- triclinic FePdSnGeS₄ (P1̄, triclinic): r2SCAN+rVV10 density 4.94 g/cm³, energy above competing phases 249 meV/atom, cohesive energy 3.94 eV/atom, states at Fermi level 0.23 per eV per atom
- orthorhombic SrCu₄O₃ (Pmma, orthorhombic): DFT (r2SCAN) density 6.34 g/cm³, energy above competing phases 27 meV/atom, cohesive energy 4.37 eV/atom, states at Fermi level 0.10 per eV per atom
- rhombohedral Sc₃TiO₂N₂ (R3̄m, rhombohedral): DFT (r2SCAN) density 4.71 g/cm³, energy above competing phases 92 meV/atom, cohesive energy 6.65 eV/atom, states at Fermi level 0.37 per eV per atom
- triclinic Cu₃Nb₂N₃S (P1, triclinic): r2SCAN+rVV10 density 6.98 g/cm³, energy above competing phases 104 meV/atom, cohesive energy 5.47 eV/atom
- tetragonal Zr₁₀MoBi₅ (I422, tetragonal): DFT (r2SCAN) density 9.23 g/cm³, energy above competing phases 18 meV/atom, cohesive energy 5.00 eV/atom, states at Fermi level 0.81 per eV per atom
- hexagonal SrIn₃ (P6₃/mmc, hexagonal), NM calculation: DFT (r2SCAN) density 6.20 g/cm³, cohesive energy 2.68 eV/atom, states at Fermi level 0.572 per eV per atom
- layered LiMoO₂ (R3̄m, rhombohedral): r2SCANh density 6.37 g/cm³, energy above competing phases 129 meV/atom
- orthorhombic MnCoB (Pnma, orthorhombic): DFT (PBEsol) density 7.87 g/cm³, energy above competing phases 21 meV/atom, states at Fermi level 0.34 per eV per atom
- orthorhombic RuAl₂Ge (Cmcm, orthorhombic), NM calculation: DFT (r2SCAN) density 6.13 g/cm³, cohesive energy 4.71 eV/atom, states at Fermi level 0.248 per eV per atom
- monoclinic MgZrSe₃ (P2₁/m, monoclinic): r2SCAN+rVV10 density 4.90 g/cm³, energy above competing phases 13 meV/atom, cohesive energy 4.70 eV/atom
- wurtzite InSb (P63mc): r2SCAN+rVV10 density 5.67 g/cm³, cohesive energy 2.91 eV/atom; vs experiment: InSb (F-43m): cohesive energy 128 kcal/mol (four-coordinate structure); InSb (cubic, F-43m): density 5.775 g/cm³ (300 K)
- monoclinic Ir₂Sb₃O₆ (P2₁/c, monoclinic), NM calculation: r2SCAN+rVV10 density 9.58 g/cm³, cohesive energy 4.62 eV/atom, states at Fermi level 0.112 per eV per atom